Relaxed structures from a DFT study of C at the coincidence interface of Cu(111) with W(110)

They can include metastable forms and reference structures, such as a clean host or a free molecule. Learned potentials proposed many of the starting structures, and made any amorphous part.

A periodic cell (CCu120W64), relaxed in r2SCAN with the first 36 atoms held:
185
Lattice="0 8.7579 0 -12.641 0 0 0 0.7303 21.6054" pbc="T T T"
W -0.008 2.207 18.65
W -1.585 4.397 18.65
W -0.008 6.586 18.65
W -1.585 8.776 18.65
W -6.326 2.131 18.687
W -9.49 2.154 18.694
W -3.163 2.186 18.675
W -7.908 4.32 18.687
W -4.744 4.343 18.694
W -11.07 4.376 18.675
W -9.49 6.533 18.694
W -6.326 6.51 18.687
W -3.163 6.565 18.675
W -7.908 8.699 18.687
W -4.744 8.722 18.694
W -11.07 8.755 18.675
Cu -0.149 0.766 20.852
Cu -2.719 0.875 20.915
Cu -7.755 1.314 20.92
Cu -1.443 2.955 20.852
Cu -11.514 3.065 20.915
Cu -6.479 3.503 20.92
Cu -0.149 5.145 20.852
Cu -2.719 5.254 20.915
Cu -7.755 5.693 20.92
Cu -1.443 7.334 20.852
Cu -11.514 7.444 20.915
Cu -6.479 7.882 20.92
Cu -10.264 1.044 20.977
Cu -5.219 1.21 20.967
Cu -3.969 3.233 20.977
Cu -9.015 3.4 20.967
Cu -10.264 5.423 20.977
Cu -5.219 5.589 20.967
Cu -3.969 7.612 20.977
Cu -9.015 7.779 20.967
Cu -0.151 1.712 1.336
Cu -1.425 3.903 1.336
Cu -0.151 6.091 1.336
Cu -1.424 8.281 1.339
Cu -2.699 1.748 1.373
Cu -10.236 1.81 1.408
Cu -7.723 1.9 1.432
Cu -5.238 1.869 1.442
Cu -11.515 3.936 1.369
Cu -3.977 4.002 1.415
Cu -8.97 4.06 1.433
Cu -6.484 4.09 1.43
Cu -2.7 6.128 1.371
Cu -10.235 6.189 1.408
Cu -5.24 6.25 1.438
Cu -7.724 6.281 1.429
Cu -11.516 8.313 1.372
Cu -8.974 8.437 1.435
Cu -3.976 8.38 1.417
Cu -6.485 8.47 1.435
Cu -1.411 1.042 3.396
Cu -11.519 1.059 3.411
Cu -0.146 3.233 3.388
Cu -10.245 3.279 3.447
Cu -2.68 3.253 3.42
Cu -11.516 5.44 3.41
Cu -1.412 5.425 3.393
Cu -2.678 7.63 3.426
Cu -0.147 7.607 3.397
Cu -8.983 1.115 3.49
Cu -6.471 1.13 3.517
Cu -3.946 1.092 3.467
Cu -7.721 3.32 3.507
Cu -5.212 3.308 3.501
Cu -8.979 5.499 3.488
Cu -6.47 5.51 3.509
Cu -3.951 5.475 3.461
Cu -10.25 7.655 3.455
Cu -7.726 7.699 3.509
Cu -5.212 7.689 3.5
Cu -0.136 0.305 5.448
Cu -1.396 2.507 5.445
Cu -0.137 4.699 5.44
Cu -2.653 0.332 5.483
Cu -10.251 0.351 5.504
Cu -11.511 2.518 5.455
Cu -8.976 2.574 5.544
Cu -3.921 2.552 5.521
Cu -10.24 4.736 5.495
Cu -2.666 4.72 5.467
Cu -11.516 6.889 5.475
Cu -3.925 6.937 5.521
Cu -1.396 6.884 5.466
Cu -7.719 0.403 5.585
Cu -5.188 0.391 5.566
Cu -6.453 2.594 5.583
Cu -7.714 4.782 5.577
Cu -5.192 4.772 5.559
Cu -8.982 6.957 5.554
Cu -6.456 6.974 5.577
Cu -0.131 1.724 7.476
Cu -10.247 1.82 7.537
Cu -2.63 1.775 7.536
Cu -1.401 3.95 7.484
Cu -11.508 3.967 7.487
Cu -0.137 6.112 7.535
Cu -2.642 6.161 7.537
Cu -11.521 8.31 7.525
Cu -1.38 8.3 7.541
Cu -7.706 1.918 7.645
Cu -5.169 1.893 7.622
Cu -3.902 4.026 7.569
Cu -8.981 4.065 7.6
Cu -10.255 6.191 7.555
Cu -7.716 6.298 7.641
Cu -5.174 6.274 7.614
Cu -8.992 8.45 7.614
Cu -3.895 8.404 7.579
Cu -6.443 4.113 7.65
Cu -6.443 8.489 7.651
Cu -11.422 0.935 9.539
Cu -0.138 3.189 9.459
Cu -1.417 0.871 9.624
Cu -3.899 1.134 9.633
Cu -2.679 3.187 9.611
Cu -10.227 3.302 9.606
Cu -11.487 5.344 9.602
Cu -1.416 5.284 9.636
Cu -3.909 5.525 9.623
Cu -10.226 7.649 9.624
Cu -2.653 7.551 9.635
Cu -8.972 1.261 9.681
Cu -5.156 3.486 9.696
Cu -7.717 3.557 9.745
Cu -8.987 5.629 9.674
Cu -6.431 5.76 9.743
Cu -0.113 7.423 9.667
Cu -7.713 7.936 9.741
Cu -5.155 7.86 9.693
Cu -6.422 1.386 9.754
C -0.034 1.765 10.755
W -4.744 2.158 11.934
W -9.468 4.335 11.923
W -3.171 4.371 11.908
W 0.001 4.404 11.878
W -11.06 6.547 11.896
W -7.892 6.511 11.947
W -4.751 6.53 11.927
W -1.574 6.572 11.909
W -9.465 8.716 11.933
W -3.178 8.743 11.925
W -7.894 2.137 11.957
W -11.027 2.173 11.973
W -1.621 2.196 11.982
W -6.321 4.33 11.954
W -12.629 8.722 11.966
W -6.321 8.699 11.953
W -6.324 2.148 14.185
W -9.469 2.159 14.198
W -3.181 2.174 14.191
W -0.001 2.184 14.189
W -7.902 4.341 14.187
W -11.062 4.361 14.159
W -4.745 4.351 14.178
W -1.584 4.373 14.154
W -9.484 6.534 14.171
W -6.322 6.526 14.187
W -3.162 6.549 14.164
W -0.001 6.553 14.16
W -11.053 8.734 14.181
W -7.901 8.713 14.185
W -4.745 8.724 14.177
W -1.591 8.748 14.174
W -7.905 2.148 16.45
W -11.059 2.176 16.438
W -4.744 2.16 16.445
W -1.589 2.188 16.429
W -6.323 4.338 16.45
W -9.485 4.352 16.444
W -3.165 4.368 16.433
W -0.002 4.375 16.42
W -7.905 6.526 16.446
W -4.743 6.539 16.442
W -11.064 6.551 16.43
W -1.583 6.563 16.42
W -9.483 8.724 16.447
W -6.324 8.716 16.449
W -3.166 8.741 16.437
W -0.002 8.753 16.422

A periodic cell (CCu120W64), relaxed in r2SCAN with the first 36 atoms held:
185
Lattice="0 8.7579 0 -12.641 0 0 0 0.7303 21.6054" pbc="T T T"
W -0.008 2.207 18.65
W -1.585 4.397 18.65
W -0.008 6.586 18.65
W -1.585 8.776 18.65
W -6.326 2.131 18.687
W -9.49 2.154 18.694
W -3.163 2.186 18.675
W -7.908 4.32 18.687
W -4.744 4.343 18.694
W -11.07 4.376 18.675
W -9.49 6.533 18.694
W -6.326 6.51 18.687
W -3.163 6.565 18.675
W -7.908 8.699 18.687
W -4.744 8.722 18.694
W -11.07 8.755 18.675
Cu -0.149 0.766 20.852
Cu -2.719 0.875 20.915
Cu -7.755 1.314 20.92
Cu -1.443 2.955 20.852
Cu -11.514 3.065 20.915
Cu -6.479 3.503 20.92
Cu -0.149 5.145 20.852
Cu -2.719 5.254 20.915
Cu -7.755 5.693 20.92
Cu -1.443 7.334 20.852
Cu -11.514 7.444 20.915
Cu -6.479 7.882 20.92
Cu -10.264 1.044 20.977
Cu -5.219 1.21 20.967
Cu -3.969 3.233 20.977
Cu -9.015 3.4 20.967
Cu -10.264 5.423 20.977
Cu -5.219 5.589 20.967
Cu -3.969 7.612 20.977
Cu -9.015 7.779 20.967
Cu -0.15 1.703 1.344
Cu -1.42 3.893 1.343
Cu -0.15 6.082 1.346
Cu -1.422 8.271 1.343
Cu -2.695 1.736 1.374
Cu -10.239 1.798 1.413
Cu -7.726 1.883 1.423
Cu -5.236 1.851 1.431
Cu -11.518 3.926 1.377
Cu -8.976 4.044 1.432
Cu -3.972 3.986 1.412
Cu -6.484 4.072 1.426
Cu -2.696 6.116 1.374
Cu -10.238 6.177 1.413
Cu -5.236 6.23 1.434
Cu -7.726 6.261 1.426
Cu -11.516 8.305 1.377
Cu -8.974 8.421 1.433
Cu -6.484 8.449 1.425
Cu -3.973 8.363 1.414
Cu -11.521 1.041 3.43
Cu -1.406 1.025 3.411
Cu -2.67 3.23 3.425
Cu -0.145 3.216 3.412
Cu -11.519 5.421 3.429
Cu -1.405 5.406 3.409
Cu -2.672 7.606 3.432
Cu -0.144 7.598 3.407
Cu -8.987 1.085 3.483
Cu -6.469 1.092 3.489
Cu -3.94 1.061 3.456
Cu -10.255 3.255 3.458
Cu -7.728 3.285 3.49
Cu -5.206 3.274 3.479
Cu -3.939 5.443 3.462
Cu -8.987 5.466 3.488
Cu -6.469 5.472 3.498
Cu -10.251 7.632 3.462
Cu -5.208 7.648 3.488
Cu -7.724 7.66 3.497
Cu -10.253 0.317 5.516
Cu -7.718 0.346 5.543
Cu -5.181 0.335 5.527
Cu -2.647 0.3 5.491
Cu -0.133 0.29 5.484
Cu -11.52 2.489 5.495
Cu -8.994 2.53 5.529
Cu -6.45 2.541 5.531
Cu -3.905 2.511 5.499
Cu -1.386 2.48 5.482
Cu -10.256 4.698 5.52
Cu -5.178 4.715 5.534
Cu -2.64 4.682 5.487
Cu -0.132 4.67 5.479
Cu -11.518 6.869 5.492
Cu -3.913 6.886 5.521
Cu -1.384 6.861 5.479
Cu -7.72 4.726 5.553
Cu -8.982 6.904 5.55
Cu -6.45 6.909 5.561
Cu -5.146 1.827 7.543
Cu -3.859 3.975 7.55
Cu -2.615 1.729 7.554
Cu -0.128 1.693 7.574
Cu -10.269 1.765 7.567
Cu -7.73 1.853 7.561
Cu -11.527 3.908 7.561
Cu -1.36 3.888 7.562
Cu -9 4.01 7.589
Cu -6.438 4.039 7.588
Cu -10.267 6.148 7.569
Cu -2.61 6.115 7.551
Cu -0.126 6.072 7.567
Cu -7.714 6.213 7.62
Cu -5.155 6.189 7.599
Cu -11.525 8.287 7.559
Cu -3.886 8.344 7.565
Cu -1.368 8.268 7.563
Cu -8.986 8.386 7.59
Cu -6.438 8.395 7.587
Cu -6.437 1.166 9.537
Cu -3.881 1.074 9.609
Cu -8.993 1.178 9.643
Cu -2.623 3.12 9.639
Cu -10.23 3.228 9.628
Cu -5.076 3.448 9.584
Cu -3.873 5.483 9.63
Cu -2.639 7.505 9.632
Cu -10.231 7.603 9.619
Cu -1.379 0.823 9.691
Cu -11.478 0.886 9.656
Cu -0.096 2.992 9.704
Cu -7.751 3.509 9.664
Cu -1.372 5.204 9.682
Cu -11.479 5.269 9.652
Cu -8.985 5.576 9.672
Cu -6.422 5.708 9.721
Cu -0.103 7.378 9.691
Cu -7.728 7.836 9.695
Cu -5.142 7.78 9.654
C -6.362 2.637 10.767
W -11.06 2.179 11.917
W -1.58 2.199 11.925
W -9.498 4.348 11.937
W -3.15 4.372 11.923
W -0.001 4.397 11.923
W -7.9 6.519 11.941
W -4.742 6.541 11.92
W -11.07 6.565 11.91
W -1.574 6.583 11.915
W -9.485 8.724 11.918
W -6.322 8.676 11.922
W -3.155 8.755 11.91
W 0.001 8.766 11.921
W -7.934 2.138 11.999
W -4.722 2.155 11.975
W -6.315 4.383 12.006
W -9.501 2.163 14.197
W -6.325 2.151 14.209
W -3.154 2.176 14.185
W -0.004 2.188 14.159
W -7.914 4.346 14.198
W -11.066 4.37 14.166
W -4.734 4.356 14.192
W -1.582 4.38 14.161
W -9.485 6.545 14.175
W -6.323 6.54 14.191
W -3.164 6.558 14.163
W -0.003 6.568 14.162
W -11.065 8.744 14.166
W -7.906 8.721 14.179
W -4.744 8.731 14.17
W -1.583 8.753 14.161
W -11.064 2.179 16.434
W -4.739 2.162 16.45
W -1.584 2.191 16.423
W -9.486 4.356 16.446
W -3.164 4.372 16.436
W -0.002 4.38 16.422
W -7.904 6.533 16.447
W -4.744 6.545 16.442
W -11.063 6.558 16.43
W -1.585 6.57 16.421
W -9.486 8.729 16.443
W -6.323 8.722 16.448
W -3.165 8.744 16.433
W -0.003 8.758 16.423
W -7.91 2.15 16.454
W -6.324 4.343 16.45

A periodic cell (CCu120W64), relaxed in r2SCAN with the first 36 atoms held:
185
Lattice="0 8.7579 0 -12.641 0 0 0 0.7303 21.6054" pbc="T T T"
W -0.008 2.207 18.65
W -1.585 4.397 18.65
W -0.008 6.586 18.65
W -1.585 8.776 18.65
W -6.326 2.131 18.687
W -9.49 2.154 18.694
W -3.163 2.186 18.675
W -7.908 4.32 18.687
W -4.744 4.343 18.694
W -11.07 4.376 18.675
W -9.49 6.533 18.694
W -6.326 6.51 18.687
W -3.163 6.565 18.675
W -7.908 8.699 18.687
W -4.744 8.722 18.694
W -11.07 8.755 18.675
Cu -0.149 0.766 20.852
Cu -2.719 0.875 20.915
Cu -7.755 1.314 20.92
Cu -1.443 2.955 20.852
Cu -11.514 3.065 20.915
Cu -6.479 3.503 20.92
Cu -0.149 5.145 20.852
Cu -2.719 5.254 20.915
Cu -7.755 5.693 20.92
Cu -1.443 7.334 20.852
Cu -11.514 7.444 20.915
Cu -6.479 7.882 20.92
Cu -10.264 1.044 20.977
Cu -5.219 1.21 20.967
Cu -3.969 3.233 20.977
Cu -9.015 3.4 20.967
Cu -10.264 5.423 20.977
Cu -5.219 5.589 20.967
Cu -3.969 7.612 20.977
Cu -9.015 7.779 20.967
Cu -0.14 1.714 1.338
Cu -1.412 3.907 1.339
Cu -0.139 6.092 1.341
Cu -1.412 8.284 1.341
Cu -10.222 1.807 1.403
Cu -2.685 1.752 1.377
Cu -7.706 1.901 1.425
Cu -5.219 1.87 1.439
Cu -11.503 3.934 1.369
Cu -3.963 4.005 1.417
Cu -8.955 4.056 1.426
Cu -6.467 4.09 1.432
Cu -2.685 6.131 1.378
Cu -10.223 6.184 1.406
Cu -5.222 6.249 1.443
Cu -7.71 6.277 1.427
Cu -11.504 8.313 1.368
Cu -8.956 8.435 1.425
Cu -3.96 8.382 1.422
Cu -6.466 8.467 1.433
Cu -1.385 1.048 3.402
Cu -11.494 1.06 3.405
Cu -0.122 3.238 3.396
Cu -10.22 3.272 3.441
Cu -2.654 3.26 3.426
Cu -11.495 5.433 3.415
Cu -1.385 5.426 3.407
Cu -2.649 7.635 3.435
Cu -0.122 7.611 3.397
Cu -10.223 7.651 3.44
Cu -8.951 1.111 3.471
Cu -6.435 1.131 3.505
Cu -3.916 1.095 3.474
Cu -7.692 3.319 3.501
Cu -5.182 3.31 3.5
Cu -8.957 5.486 3.481
Cu -6.443 5.509 3.511
Cu -3.919 5.477 3.471
Cu -7.696 7.693 3.499
Cu -5.183 7.687 3.506
Cu -0.097 0.316 5.449
Cu -10.206 0.346 5.474
Cu -2.611 0.339 5.496
Cu -11.48 2.517 5.455
Cu -1.365 2.52 5.454
Cu -8.933 2.562 5.525
Cu -3.883 2.56 5.528
Cu -10.213 4.712 5.497
Cu -2.621 4.725 5.489
Cu -0.1 4.698 5.473
Cu -11.478 6.882 5.462
Cu -8.944 6.937 5.526
Cu -3.881 6.938 5.532
Cu -1.351 6.889 5.475
Cu -7.662 0.398 5.551
Cu -5.144 0.393 5.566
Cu -6.409 2.594 5.576
Cu -7.678 4.778 5.574
Cu -5.152 4.774 5.561
Cu -6.416 6.971 5.585
Cu -10.201 1.806 7.504
Cu -2.584 1.789 7.546
Cu -0.108 1.755 7.49
Cu -11.482 3.935 7.537
Cu -1.34 3.949 7.538
Cu -10.207 6.144 7.527
Cu -2.581 6.168 7.549
Cu -11.464 8.308 7.48
Cu -1.314 8.314 7.549
Cu -8.906 8.439 7.54
Cu -7.655 1.9 7.625
Cu -5.119 1.902 7.625
Cu -8.936 4.033 7.584
Cu -3.853 4.04 7.578
Cu -6.397 4.111 7.647
Cu -0.077 6.113 7.564
Cu -7.671 6.291 7.641
Cu -5.121 6.278 7.626
Cu -3.837 8.414 7.59
Cu -6.376 8.489 7.648
Cu -11.485 1.025 9.449
Cu -10.065 7.587 9.475
Cu -8.918 1.223 9.64
Cu -3.843 1.181 9.641
Cu -10.185 3.242 9.591
Cu -2.6 3.216 9.612
Cu -11.419 5.286 9.641
Cu -3.833 5.554 9.636
Cu -2.569 7.569 9.625
Cu -1.372 0.905 9.652
Cu -0.099 3.077 9.653
Cu -7.658 3.512 9.723
Cu -5.096 3.508 9.704
Cu -1.321 5.288 9.67
Cu -8.899 5.553 9.651
Cu -6.363 5.76 9.749
Cu -0.035 7.432 9.685
Cu -7.626 7.916 9.728
Cu -5.074 7.887 9.716
Cu -6.37 1.382 9.753
C -11.162 8.427 10.779
W -7.905 2.123 11.944
W -11.077 2.182 11.874
W -4.757 2.155 11.936
W -1.607 2.211 11.913
W -9.501 4.328 11.899
W -3.184 4.367 11.907
W 0.001 4.393 11.914
W -11.051 6.54 11.941
W -7.907 6.506 11.946
W -4.758 6.521 11.936
W -1.614 6.576 11.932
W -3.178 8.751 11.914
W -6.334 4.317 11.95
W -9.457 8.717 11.983
W -6.33 8.7 11.963
W -0.079 8.776 12.014
W -6.332 2.15 14.188
W -9.495 2.158 14.169
W -3.179 2.177 14.167
W -0.014 2.188 14.159
W -7.917 4.334 14.177
W -4.753 4.346 14.178
W -11.072 4.357 14.158
W -1.592 4.373 14.158
W -9.487 6.532 14.184
W -6.331 6.521 14.185
W -3.178 6.547 14.168
W -0.018 6.565 14.171
W -11.072 8.745 14.201
W -7.9 8.717 14.207
W -4.756 8.725 14.177
W -1.621 8.755 14.2
W -11.069 2.177 16.43
W -7.912 2.152 16.449
W -4.75 2.161 16.445
W -1.591 2.192 16.425
W -9.492 4.347 16.439
W -6.331 4.337 16.446
W -3.17 4.366 16.43
W -0.006 4.376 16.419
W -4.751 6.538 16.445
W -11.068 6.552 16.43
W -1.592 6.562 16.428
W -9.486 8.729 16.449
W -3.173 8.745 16.436
W -0.013 8.758 16.432
W -7.91 6.522 16.451
W -6.33 8.716 16.451

A periodic cell (CCu120W64), relaxed in r2SCAN with the first 36 atoms held:
185
Lattice="0 8.7579 0 -12.641 0 0 0 0.7303 21.6054" pbc="T T T"
W -0.008 2.207 18.65
W -1.585 4.397 18.65
W -0.008 6.586 18.65
W -1.585 8.776 18.65
W -6.326 2.131 18.687
W -9.49 2.154 18.694
W -3.163 2.186 18.675
W -7.908 4.32 18.687
W -4.744 4.343 18.694
W -11.07 4.376 18.675
W -9.49 6.533 18.694
W -6.326 6.51 18.687
W -3.163 6.565 18.675
W -7.908 8.699 18.687
W -4.744 8.722 18.694
W -11.07 8.755 18.675
Cu -0.149 0.766 20.852
Cu -2.719 0.875 20.915
Cu -7.755 1.314 20.92
Cu -1.443 2.955 20.852
Cu -11.514 3.065 20.915
Cu -6.479 3.503 20.92
Cu -0.149 5.145 20.852
Cu -2.719 5.254 20.915
Cu -7.755 5.693 20.92
Cu -1.443 7.334 20.852
Cu -11.514 7.444 20.915
Cu -6.479 7.882 20.92
Cu -10.264 1.044 20.977
Cu -5.219 1.21 20.967
Cu -3.969 3.233 20.977
Cu -9.015 3.4 20.967
Cu -10.264 5.423 20.977
Cu -5.219 5.589 20.967
Cu -3.969 7.612 20.977
Cu -9.015 7.779 20.967
Cu -0.135 1.703 1.343
Cu -1.408 3.892 1.34
Cu -0.136 6.081 1.344
Cu -1.408 8.27 1.339
Cu -2.681 1.736 1.372
Cu -10.225 1.798 1.413
Cu -7.712 1.885 1.426
Cu -5.223 1.852 1.434
Cu -11.5 3.926 1.376
Cu -8.959 4.045 1.432
Cu -3.959 3.984 1.413
Cu -6.47 4.071 1.429
Cu -2.682 6.112 1.374
Cu -10.222 6.177 1.412
Cu -5.222 6.229 1.435
Cu -7.71 6.263 1.426
Cu -11.502 8.304 1.377
Cu -8.96 8.423 1.432
Cu -3.959 8.363 1.41
Cu -6.47 8.451 1.426
Cu -11.492 1.042 3.429
Cu -1.376 1.024 3.402
Cu -3.913 1.063 3.45
Cu -2.643 3.229 3.424
Cu -0.112 3.219 3.403
Cu -11.489 5.424 3.425
Cu -1.378 5.401 3.41
Cu -2.644 7.603 3.42
Cu -0.117 7.595 3.409
Cu -8.962 1.089 3.486
Cu -6.446 1.097 3.493
Cu -10.222 3.256 3.462
Cu -7.701 3.288 3.502
Cu -5.183 3.273 3.488
Cu -3.915 5.436 3.459
Cu -8.956 5.465 3.489
Cu -6.441 5.472 3.5
Cu -10.225 7.633 3.462
Cu -7.7 7.665 3.496
Cu -5.182 7.652 3.48
Cu -10.216 0.317 5.519
Cu -5.145 0.345 5.518
Cu -2.601 0.3 5.466
Cu -0.089 0.29 5.483
Cu -7.687 0.356 5.548
Cu -11.471 2.49 5.492
Cu -3.871 2.509 5.502
Cu -1.333 2.484 5.461
Cu -10.209 4.697 5.516
Cu -5.142 4.712 5.545
Cu -2.604 4.676 5.49
Cu -0.082 4.673 5.478
Cu -11.476 6.868 5.495
Cu -8.945 6.906 5.545
Cu -6.412 6.92 5.545
Cu -3.873 6.883 5.497
Cu -1.345 6.857 5.477
Cu -8.944 2.528 5.553
Cu -6.416 2.541 5.557
Cu -7.672 4.73 5.569
Cu -2.525 1.752 7.501
Cu -1.295 3.903 7.544
Cu -2.566 6.113 7.543
Cu -3.822 8.352 7.51
Cu -0.051 1.694 7.569
Cu -10.206 1.755 7.574
Cu -7.658 1.848 7.625
Cu -5.112 1.836 7.572
Cu -11.457 3.901 7.564
Cu -8.932 4.002 7.596
Cu -6.385 4.034 7.627
Cu -3.825 3.963 7.567
Cu -10.21 6.133 7.568
Cu -0.065 6.074 7.57
Cu -7.656 6.233 7.615
Cu -5.116 6.191 7.568
Cu -11.464 8.278 7.573
Cu -1.309 8.273 7.554
Cu -8.943 8.381 7.592
Cu -6.407 8.433 7.568
Cu -3.709 1.157 9.49
Cu -5.115 7.708 9.516
Cu -10.146 3.182 9.629
Cu -2.537 3.19 9.612
Cu -8.905 5.521 9.641
Cu -3.827 5.5 9.606
Cu -2.555 7.528 9.608
Cu -10.148 7.553 9.633
Cu -1.269 0.844 9.674
Cu -11.382 0.855 9.679
Cu -8.891 1.158 9.657
Cu -6.365 1.329 9.714
Cu -0.018 2.995 9.696
Cu -7.639 3.456 9.72
Cu -5.076 3.464 9.687
Cu -11.402 5.238 9.666
Cu -1.308 5.238 9.667
Cu -6.39 5.665 9.711
Cu -0.028 7.369 9.706
Cu -7.666 7.835 9.692
C -4.869 0.389 10.771
W -11.077 2.195 11.919
W -1.591 2.202 11.919
W -6.33 4.32 11.948
W -9.505 4.35 11.915
W -3.181 4.377 11.895
W -0.012 4.397 11.919
W -7.924 6.507 11.938
W -4.761 6.509 11.905
W -11.074 6.562 11.917
W -1.589 6.588 11.914
W -9.497 8.722 11.923
W -0.013 8.773 11.932
W -7.936 2.139 11.962
W -4.741 2.188 11.975
W -6.392 8.694 12.027
W -3.158 8.745 11.96
W -9.499 2.167 14.176
W -6.342 2.15 14.198
W -3.168 2.179 14.177
W -0.012 2.193 14.161
W -7.916 4.343 14.183
W -11.075 4.37 14.167
W -4.754 4.355 14.178
W -1.597 4.378 14.155
W -9.499 6.539 14.175
W -6.337 6.526 14.184
W -3.177 6.554 14.16
W -0.013 6.565 14.162
W -11.077 8.748 14.165
W -7.94 8.719 14.216
W -4.756 8.726 14.207
W -1.586 8.754 14.179
W -11.071 2.18 16.432
W -4.75 2.164 16.445
W -1.591 2.193 16.425
W -6.329 4.341 16.448
W -9.491 4.353 16.44
W -3.172 4.369 16.43
W -0.01 4.38 16.42
W -4.75 6.541 16.444
W -11.071 6.557 16.433
W -1.591 6.565 16.422
W -9.494 8.731 16.446
W -3.167 8.745 16.438
W -0.009 8.76 16.423
W -7.913 2.154 16.453
W -7.914 6.525 16.45
W -6.335 8.717 16.457

A periodic cell (CCu120W64), relaxed in r2SCAN with the first 36 atoms held:
185
Lattice="0 8.7579 0 -12.641 0 0 0 0.7303 21.6054" pbc="T T T"
W -0.008 2.207 18.65
W -1.585 4.397 18.65
W -0.008 6.586 18.65
W -1.585 8.776 18.65
W -6.326 2.131 18.687
W -9.49 2.154 18.694
W -3.163 2.186 18.675
W -7.908 4.32 18.687
W -4.744 4.343 18.694
W -11.07 4.376 18.675
W -9.49 6.533 18.694
W -6.326 6.51 18.687
W -3.163 6.565 18.675
W -7.908 8.699 18.687
W -4.744 8.722 18.694
W -11.07 8.755 18.675
Cu -0.149 0.766 20.852
Cu -2.719 0.875 20.915
Cu -7.755 1.314 20.92
Cu -1.443 2.955 20.852
Cu -11.514 3.065 20.915
Cu -6.479 3.503 20.92
Cu -0.149 5.145 20.852
Cu -2.719 5.254 20.915
Cu -7.755 5.693 20.92
Cu -1.443 7.334 20.852
Cu -11.514 7.444 20.915
Cu -6.479 7.882 20.92
Cu -10.264 1.044 20.977
Cu -5.219 1.21 20.967
Cu -3.969 3.233 20.977
Cu -9.015 3.4 20.967
Cu -10.264 5.423 20.977
Cu -5.219 5.589 20.967
Cu -3.969 7.612 20.977
Cu -9.015 7.779 20.967
Cu -0.178 1.717 1.341
Cu -1.449 3.905 1.337
Cu -0.177 6.097 1.34
Cu -1.45 8.282 1.34
Cu -2.725 1.745 1.367
Cu -10.268 1.815 1.422
Cu -7.762 1.9 1.433
Cu -5.273 1.866 1.426
Cu -11.545 3.943 1.379
Cu -4.008 3.996 1.403
Cu -9.009 4.061 1.439
Cu -6.523 4.09 1.425
Cu -2.726 6.124 1.368
Cu -10.267 6.196 1.417
Cu -5.273 6.245 1.427
Cu -7.762 6.281 1.432
Cu -11.545 8.322 1.38
Cu -9.007 8.44 1.442
Cu -4.006 8.373 1.406
Cu -6.519 8.467 1.428
Cu -1.464 1.043 3.397
Cu -11.577 1.068 3.433
Cu -4.003 1.081 3.442
Cu -2.732 3.249 3.406
Cu -0.2 3.238 3.401
Cu -1.462 5.427 3.396
Cu -11.57 5.452 3.424
Cu -4.006 5.462 3.443
Cu -2.731 7.622 3.417
Cu -0.2 7.616 3.406
Cu -9.043 1.119 3.505
Cu -6.531 1.125 3.5
Cu -10.309 3.286 3.472
Cu -7.791 3.32 3.505
Cu -5.276 3.301 3.473
Cu -9.045 5.5 3.499
Cu -6.535 5.508 3.502
Cu -10.306 7.668 3.469
Cu -7.783 7.699 3.511
Cu -5.269 7.674 3.483
Cu -1.476 2.506 5.449
Cu -2.736 0.314 5.462
Cu -0.222 0.321 5.475
Cu -10.334 0.37 5.534
Cu -5.27 0.37 5.525
Cu -11.604 2.528 5.496
Cu -4.008 2.537 5.473
Cu -10.332 4.749 5.53
Cu -2.733 4.708 5.454
Cu -0.207 4.71 5.453
Cu -5.281 4.753 5.523
Cu -11.594 6.915 5.489
Cu -4 6.903 5.497
Cu -1.472 6.888 5.473
Cu -7.799 0.403 5.585
Cu -9.072 2.582 5.567
Cu -6.553 2.588 5.55
Cu -7.806 4.784 5.576
Cu -9.063 6.964 5.561
Cu -6.537 6.968 5.573
Cu -2.748 1.741 7.479
Cu -0.257 1.745 7.548
Cu -5.305 1.872 7.541
Cu -1.46 3.947 7.488
Cu -11.627 3.977 7.546
Cu -4.009 3.998 7.502
Cu -2.727 6.126 7.538
Cu -0.229 6.139 7.538
Cu -4.004 8.336 7.529
Cu -11.63 8.356 7.549
Cu -10.374 1.844 7.589
Cu -7.835 1.92 7.647
Cu -9.092 4.09 7.624
Cu -6.557 4.09 7.624
Cu -10.357 6.228 7.577
Cu -5.275 6.224 7.584
Cu -7.814 6.3 7.646
Cu -1.493 8.303 7.565
Cu -9.089 8.467 7.625
Cu -6.54 8.48 7.641
Cu -2.725 3.217 9.445
Cu -4.139 1.021 9.477
Cu -11.638 1.003 9.625
Cu -0.196 3.096 9.65
Cu -10.365 3.371 9.642
Cu -5.289 3.413 9.636
Cu -11.608 5.406 9.608
Cu -4.021 5.432 9.591
Cu -2.787 7.475 9.643
Cu -10.374 7.743 9.636
Cu -1.531 0.864 9.686
Cu -9.132 1.318 9.716
Cu -6.58 1.348 9.726
Cu -1.467 5.267 9.653
Cu -9.111 5.697 9.705
Cu -6.548 5.702 9.72
Cu -0.244 7.479 9.67
Cu -5.307 7.744 9.65
Cu -7.842 7.95 9.749
Cu -7.836 3.571 9.753
C -3.045 1.87 10.781
W -11.027 2.179 11.915
W -9.449 4.342 11.937
W -6.301 4.313 11.944
W -12.598 4.399 11.91
W -3.13 4.372 11.875
W -7.872 6.506 11.95
W -4.705 6.518 11.901
W -11.021 6.553 11.905
W -1.566 6.583 11.914
W -9.447 8.707 11.937
W -6.299 8.695 11.946
W -3.154 8.733 11.942
W -12.592 8.764 11.933
W -7.877 2.129 11.963
W -4.75 2.149 11.982
W -1.484 2.208 12.015
W -6.317 2.148 14.205
W -12.595 2.186 14.203
W -9.462 2.156 14.178
W -3.144 2.175 14.201
W -7.884 4.339 14.187
W -4.723 4.346 14.168
W -11.038 4.367 14.168
W -1.561 4.377 14.159
W -9.463 6.535 14.179
W -6.3 6.524 14.177
W -3.145 6.546 14.157
W -12.625 6.562 14.157
W -11.038 8.736 14.168
W -7.885 8.71 14.186
W -4.729 8.72 14.182
W -1.558 8.754 14.172
W -11.048 2.175 16.435
W -4.736 2.161 16.449
W -1.569 2.189 16.432
W -9.472 4.35 16.444
W -6.311 4.341 16.448
W -12.632 4.382 16.426
W -3.153 4.367 16.43
W -7.892 6.526 16.446
W -4.73 6.537 16.441
W -11.052 6.554 16.429
W -1.575 6.565 16.419
W -9.471 8.726 16.445
W -3.153 8.742 16.431
W -12.629 8.751 16.427
W -7.892 2.147 16.45
W -6.313 8.713 16.451
